DFT results

Al at the Σ9 (111)/(-1-15)[1-10] asymmetric tilt grain boundary in fcc Cu, substituting for Cu 1.4 Å from the boundary plane, one solute atom per 1.00 nm² / r2SCAN (remark: this method missed its lab check) / energy of the segregated solute minus that of the solute on a substitutional site in bulk Cu: -0.04 eV